First-principles data

Q: What does r2SCAN give for Li₇Ba₆Cu₃MgGe₄Si₂S₂₄ (P2)?
A: The heat of formation is -1.4 eV per atom.

Task: estimate the r2SCAN result for NbMoN₃ (Cmcm).
Answer: theoretical density 6.76 g/cm3, cohesion energy 5.95 eV per atom and DOS at the Fermi level 0.303 per eV per atom

Q: What does HSE06 give for Ba₁₆PtW₇O₄₀ (Cm) (remark: the magnetic order is undecided)?
A: The magnetic moment per atom is 0.0 μB per atom.

Task: estimate the r2SCAN result for RuP (P-1).
Answer: theoretical density 8.14 g/cm3, ΔE vs. competing phases -26 meV/atom, cohesion energy 5.47 eV per atom and DOS at the Fermi level 0.28 per eV per atom
In experiments on RuP (Pnma), the density is 8.194 g/cm³ (x-ray).

Q: What does r2SCAN give for a (101)-oriented surface of ramsdellite titanium dioxide?
A: The surface energy σ is 0.7 J/m^2.
Experiment gives TiO2 (rutile, P42/mnm) a mean surface energy of 2.2 J/m² (calorimetry).

Q: What does r2SCAN give for a (001)-oriented surface of AgIrO₃ (P1̄) (slab: large)?
A: The r²SCAN adsorption energy of O is 3.71 eV, the ΔE_ads(OOH) at the r²SCAN level is 4.25 eV and the difference in adsorption energy (O minus OOH) at the r2SCAN level is -0.54 eV.

Task: estimate the r2SCAN result for Sr₉Ge₂S₈ (P2).
Answer: shear modulus 23 GPa and tensile modulus 57 GPa

Task: estimate the r2SCANh result for Li₆Cu₄Be₅Sn₄SiS₂₀ (I4̄).
Answer: theoretical density 3.31 g/cm3 and ΔE vs. competing phases 7 meV/atom

Task: estimate the r2SCAN result for barium titanate (P6₃/mmc).
Answer: shear modulus 72 GPa and tensile modulus 183 GPa
Experiment gives BaTiO3 (P4mm) a shear modulus of 37 GPa (298 K) and a Young's modulus of 110 GPa (298 K, poled ceramic).

Task: estimate the a learned potential, on slabs that it relaxed and DFT didn't result for CsCu₃O₄ (P4/mmm).
Answer: average surface energy of the equilibrium crystal shape from slabs relaxed with a machine-learned potential rather than DFT 0.54 J/m^2, fractional contribution of the dominant facet family to the Wulff surface area, using MLFF-relaxed rather than DFT-relaxed slabs 52 %, flatness of the equilibrium crystal shape from slabs relaxed with a machine-learning potential rather than DFT 2.73, elongation of the Wulff polyhedron based on surface slabs relaxed by a machine-learned force field instead of DFT 1 and Wulff shape sphericity (MLIP-relaxed slabs, no DFT relaxation) 0.80

Task: estimate the r2SCAN result for a (112̄16)-oriented surface of strontium oxide (P6₃/mmc) (remark: on (1 1 −2 16), C next to Sr, H to O and Sr).
Answer: kinetic barrier to dissociative adsorption of CH₄ gas with the r2SCAN meta-GGA 0.34 eV, r2SCAN E_act for CH₄_ads dissociation 0.53 eV and ETS for CH₄ dissociation in r2SCAN 0.34 eV

Q: What does r2SCAN give for a (001)-oriented surface of Cu₃AuO₄ (P2/m)?
A: The workfunction is 6.0 eV.